Calculations on an In atom (neighbours O at 2.07, 2.08, 2.09, 2.26 and 2.49 Å; nearest metal Ga at 3.21 Å; 2.81 Å from the defect) at interstitial H (charge +1; as a hydroxyl; nearest metals In at 2.7 Å, In at 2.8 Å, Zn at 2.9 Å, In at 3.2 Å and In at 3.6 Å) in low-density a-InGaZnO4 (ρ = 4.75 g/cm³) with DFT-r2SCAN (remark: such values missed their lab check, which had only other elements; a learned potential made the glass; includes a lasting rearrangement of the glass) yield a quadrupole coupling C_Q of ¹¹⁵In of 301 MHz and a field-gradient asymmetry η of 0.72.